Q: What does r²SCAN give for NbTaMgO$_6$ (space group No. 113) (-2.4% [001] uniaxial strain, lateral dimensions fixed)?
A: The average nearest-neighbor distance is 1.973 Å, the shortest Ta–neighbor distance in the first coordination shell is 1.962 Å and the largest Ta–ligand distance in the first coordination shell is 1.987 Å.